Calculated properties

We ran DFT-r2SCAN on a (1 1 0)-oriented tetragonal Zr₅Ru surface [P4/mmm] (4.6 Å thin film) and found that its surface energy is 1.53 J m-2. We ran DFT-r2SCAN on the (100) surface of MnPt7Ge2 [I4/mmm] (5.9 Å film) and found that its surface energy is 1.74 J m-2. We ran HISS on the (100) surface of MgCd4Se5 [I-4] (19.1 Å film) (remark: doubtful: it includes the strain energy of another functional's geometry) and found that its surface energy is 0.71 J m-2. We ran DFT-HSE06 on a (112̄0)-oriented rhombohedral RuNiCu₂ surface [R3m] (6.4 Å thin film) (remark: doubtful: it includes the strain energy of another functional's geometry) and found that its surface energy is 1.55 J m-2. When a (1 1 0)-oriented tetragonal TiPd surface [P4/mmm] (9.9 Å thin film) is calculated with DFT-r2SCAN, the surface energy is 2.03 J m-2. We ran r2SCAN+rVV10 on a (1 0 0)-oriented tetragonal Ti₄NbN₄ surface [I4/m] (6.7 Å thin film) and found that its surface energy is 2.74 J m-2. When a (112̄0)-oriented hexagonal TiAgIn surface [P6₃/mmc] (9.3 Å thin film) is calculated with PET-OMAD-S (machine-learned potential), the surface energy is 1.23 J m-2. We ran DFT (LDA) on a (112̄0)-oriented rhombohedral LaNiCu₂ surface [R3m] (4.1 Å thin film) (remark: doubtful: it includes the strain energy of another functional's geometry) and found that its surface energy is 1.57 J m-2. We ran PET-OMat-S (machine-learned potential) on a (112̄0)-oriented rhombohedral Ga₂Al₂N₃P surface [R3m] (8.2 Å thin film) and found that its surface energy is 0.92 J m-2. We ran DFT-r2SCAN on a (0 1 0)-oriented monoclinic KHfO₃ surface [C2/c] (11.4 Å thin film) and found that its surface energy is 1.41 J m-2. We ran DFT-HSE06 on a (1 0 0)-oriented orthorhombic MgH₂OCl₂ surface [Pnma] (4.4 Å thin film) and found that its surface energy is 0.19 J m-2. When a (1 1 0)-oriented xenotime HoPO₄ surface (9.8 Å thin film) is calculated with CHGNet 0.3.0 (machine-learned potential), the surface energy is 0.76 J m-2.